Computed values

At the r²SCAN level, chalcopyrite ZnSnAs2 (I-42d) shows an As EFG V$_{zz}$ of -16.50 10²¹ V/m², an asymmetry parameter of the electric field gradient at the arsenic site of 0.59, a ⁷⁵As nuclear quadrupole resonance (NQR) frequency of 65.5 MHz and an arsenic-75 nuclear quadrupole coupling of 124.1 MHz.
According to r²SCAN, the (103) facet of Bi$_{2}$O$_{2}$S (I4/mmm) has an E$_{surf}$ of 0.4 J m⁻².